Simulation summary

binary-encounter-Bethe (BEB) theory on G0W0 levels//ωB97X-D3(BJ) predicts that gaseous c-Si6H12 (name: cyclohexasilane) (remark: not checked against measurements) has a Maxwellian-averaged ionization rate coefficient at an electron temperature of 2 eV of 9.8e-16 m³/s, a Maxwellian-averaged ionization rate coefficient at an electron temperature of 3 eV of 7.8e-15 m³/s, a Maxwellian-averaged ionization rate coefficient at an electron temperature of 5 eV of 4.8e-14 m³/s and a Maxwellian-averaged ionization rate coefficient at an electron temperature of 10 eV of 2.3e-13 m³/s.
PBE0-D3(BJ) on r2SCAN+rVV10 geometries predicts that the reaction Si-O + H2 → Si-H + H-O of one molecule with one Si-O bond in densified vitreous SiO₂ (at one 1.61 Å bond picked as typical, with the attacked Si bonded to 4 O, and the leaving O to 2 Si at an angle of 142° to the bond) (remark: barely checked against measurements; the glass is a bond-switching model; probably about 0.2 eV too low, to judge by coupled cluster on molecules) has a saddle-point energy (isolated molecule + pristine glass taken as zero) of 2.72 eV and an energy barrier relative to the most stable pre-reaction complex at the bond of 2.69 eV.
LC-ωPBE-D3(BJ)/SMD//B3LYP-D4 predicts that HF-mediated Si–O bond scission in the SiO₂ model cluster SiF₃-OSi(OH)₃ in water (2 further explicit waters, etchant at 1 mol/L, associative path) (remark: this method missed its lab check) has a free energy of activation ΔG_act (25 °C, max. rise from reactants or any prior minimum) of 43.9 kJ mol⁻¹ and a log10 k (Eyring, per bond, k in s⁻¹, 25 °C, 1 M etchant) of 5.1.
PBEsol on r2SCAN geometries gives a Zn atom occupying a Mo lattice site in MoC (P6̄m2, No. 187) (remark: not checked against measurements) a defect formation energy of dissolved Zn, chemical potentials fixed by bulk Zn and bulk Mo of 4.28 eV.